Simulation summary

Compound, Space group, Method, Directional harmonic mean hole mass ⟨1/mh*⟩⁻¹ [mₑ]
Li4Cs4Te3Se, No. 107, r²SCAN, 0.859